We ran transition-state theory on r2SCAN+rVV10 on the reaction La-O-H* + Sn(NMe2)4 → La-O-Sn(NMe2)3* + HNMe2 (next cycle's ligand exchange; following O-H* + LaCp3 → O-La(C5H5)2* + CpH and then O-La(C5H5)2* + H2O → O-La(C5H5)(OH)* + CpH and then O-La(C5H5)(OH)* + H2O → O-La(OH)2* + CpH; the grafted La is bonded to two O and two OH of the surface) on α-cristobalite SiO2(101) with 4.9 single silanols per nm² (1.63 nm² cell) (remark: this method missed its lab check on barriers; the products lie above the transition state; the reference surface relaxed to a lower form; the starting fragment isn't quite the equation's) and found that its log10 of the rate constant of crossing the barrier in s⁻¹ (from the adsorbed state, 100 °C) is 9.4, its log10 of the rate constant of crossing the barrier in s⁻¹ (from the adsorbed state, 200 °C) is 9.9, its log10 of the rate constant of crossing the barrier in s⁻¹ (from the adsorbed state, 300 °C) is 10.2 and its log10 of the rate constant of crossing the barrier in s⁻¹ (from the adsorbed state, 400 °C) is 10.4.